Ga₂O₃ (amorphous), Ga atom (bonded to 4 O; 3.27 Å from the defect) at an O vacancy holding one H (charge -1; as H on metal; the missing O was bonded to 3 Ga; nearest metals Ga at 1.6 Å, Ga at 1.9 Å, Ga at 2.1 Å, Ga at 3.2 Å and Ga at 3.4 Å) by HSE06 on r2SCAN geometries (remark: such values missed their lab check; a learned potential made the glass; metals trap two of the electrons) => quadrupole coupling C_Q of ⁷¹Ga 9.7 MHz
amorphous Ga-Zn oxide (Ga:Zn = 5:1), Ga atom (bonded to 4 O at 1.82 to 1.85 Å), defect-free, quenched sample 4 by LAK on r2SCAN geometries (remark: such values missed their lab check; a learned potential made the glass; the sign means little, as η is near 1) => quadrupole coupling C_Q of ⁷¹Ga 7.2 MHz
amorphous indium gallium oxide with an atomic In:Ga ratio of 1:5, Ga atom (bonded to 4 O; 3.87 Å from the defect) at interstitial H (charge -1; as H on metal; nearest metals Ga at 1.5 Å, In at 2.3 Å, Ga at 2.3 Å, Ga at 3.5 Å and Ga at 3.5 Å) by LAK on r2SCAN geometries (remark: such values missed their lab check; a learned potential made the glass; usually not the lowest form at this charge; includes a lasting rearrangement of the glass) => quadrupole coupling C_Q of ⁷¹Ga -28.3 MHz
amorphous oxide with a metal composition of In:Ga:Zn = 2:1:2, Ga atom (bonded to 4 O; 3.24 Å from the defect) at an O vacancy with one H 3.5 Å away (charge -1; as H on metal; the missing O was bonded to 1 In, 1 Ga and 1 Zn; the metals nearest to the vacant site are Zn at 1.7 Å, In at 1.9 Å, In at 2.4 Å, Zn at 3.3 Å and In at 3.4 Å) by r²SCAN (remark: such values missed their lab check; a learned potential made the glass; it may ionize in a larger cell; metals trap two of the electrons, and in HSE06 such forms are almost never as stable as charge +1) => quadrupole coupling C_Q of ⁷¹Ga -12.9 MHz, field-gradient asymmetry η 0.82
amorphous gallium zinc oxide with an atomic Ga:Zn ratio of 2:1, Ga atom (bonded to 4 O; to 5 O without the defect; 2.55 Å from the defect) at an O vacancy (charge +2; the missing O was bonded to 2 Ga and 1 Zn; nearest metals Zn at 1.7 Å, Ga at 2.2 Å, Ga at 2.6 Å, Ga at 3.1 Å and Zn at 3.1 Å) by LAK on r2SCAN geometries (remark: such values missed their lab check; a learned potential made the glass; includes a lasting rearrangement of the glass) => quadrupole coupling C_Q of ⁷¹Ga 21.6 MHz
amorphous gallium zinc oxide with an atomic Ga:Zn ratio of 1:1, Ga atom (bonded to 4 O; 1.98 Å from the defect) at an O vacancy (charge +2; the missing O was bonded to 2 Ga and 1 Zn; nearest metals Ga at 1.7 Å, Ga at 2.0 Å, Zn at 2.3 Å, Ga at 2.6 Å and Ga at 2.7 Å) by r²SCAN (remark: such values missed their lab check; a learned potential made the glass) => quadrupole coupling C_Q of ⁷¹Ga 26.5 MHz, field-gradient asymmetry η 0.77
amorphous oxide with a metal composition of In:Ga:Zn = 1:2:1, Ga atom (neighbours O at 1.83, 1.84 and 1.84 Å; H at 1.60 Å; nearest metal Zn at 2.93 Å; 1.6 Å from the defect) at an O vacancy holding two H (charge 0; as two H on metals; the missing O was bonded to 2 Ga and 1 Zn; nearest metals Zn at 1.7 Å, Ga at 1.9 Å, Ga at 2.1 Å, Ga at 3.1 Å and Zn at 3.3 Å) by LAK on r2SCAN geometries (remark: such values missed their lab check; a learned potential made the glass) => quadrupole coupling C_Q of ⁷¹Ga 21.9 MHz, field-gradient asymmetry η 0.03
amorphous oxide with a metal composition of In:Ga:Zn = 2:3:1, Ga atom (bonded to 5 O at 1.86 to 2.07 Å), pristine, quenched model 6 by LAK on r2SCAN geometries (remark: such values missed their lab check; a learned potential made the glass) => quadrupole coupling C_Q of ⁷¹Ga 12.1 MHz
amorphous indium gallium oxide with an atomic In:Ga ratio of 1:2, Ga atom (bonded to 4 O; 2.70 Å from the defect) at an O vacancy holding one H (charge -1; as H on metal; the missing O was bonded to 3 Ga; nearest metals Ga at 1.9 Å, Ga at 2.1 Å, Ga at 2.4 Å, Ga at 2.7 Å and Ga at 3.4 Å) by HSE06 on r2SCAN geometries (remark: such values missed their lab check; a learned potential made the glass; it may ionize in a larger cell; metals trap two of the electrons, and in HSE06 such forms are almost never as stable as charge +1) => quadrupole coupling C_Q of ⁷¹Ga -22.9 MHz
amorphous oxide with a metal composition of In:Ga:Zn = 1:1:2, Ga atom (bonded to 4 O at 1.84 to 1.95 Å), pristine, quenched model 8 by r2SCAN with semicore states (remark: such values missed their lab check; a learned potential made the glass) => quadrupole coupling C_Q of ⁷¹Ga -22.5 MHz
amorphous In-Ga-Zn oxide (In:Ga:Zn = 3:2:1), Ga atom (bonded to 4 O; 3.90 Å from the defect) at interstitial H (charge -1; as H on metal; nearest metals In at 1.8 Å, Ga at 1.9 Å, Ga at 2.3 Å, In at 2.6 Å and Ga at 3.7 Å) by r²SCAN (remark: such values missed their lab check; a learned potential made the glass; usually not the lowest form at this charge; includes a lasting rearrangement of the glass) => quadrupole coupling C_Q of ⁷¹Ga 15.7 MHz, field-gradient asymmetry η 0.42
amorphous InGaZnO4 of low density (4.75 g/cm³), Ga atom (neighbours O at 1.82, 1.87, 2.04 and 2.12 Å; H at 1.69 Å; nearest metal Zn at 2.72 Å; 1.67 Å from the defect) at an O vacancy holding one H (charge +1; as H on metal; the missing O was bonded to 2 In and 1 Ga; nearest metals Ga at 1.7 Å, In at 2.2 Å, In at 2.3 Å, Ga at 3.0 Å and Zn at 3.1 Å) by HSE06 on r2SCAN geometries (remark: such values missed their lab check; a learned potential made the glass) => quadrupole coupling C_Q of ⁷¹Ga 16.8 MHz, field-gradient asymmetry η 0.48
amorphous indium gallium oxide with an atomic In:Ga ratio of 1:1, Ga atom (bonded to 4 O at 1.80 to 1.92 Å), pristine, quenched model 6 by LAK on r2SCAN geometries (remark: such values missed their lab check; a learned potential made the glass; the sign means little, as η is near 1) => quadrupole coupling C_Q of ⁷¹Ga -26.0 MHz
amorphous In-Ga oxide (In:Ga = 2:1), Ga atom (bonded to 4 O at 1.82 to 1.89 Å), defect-free, quenched sample 7 by LAK on r2SCAN geometries (remark: such values missed their lab check; a learned potential made the glass) => quadrupole coupling C_Q of ⁷¹Ga 14.3 MHz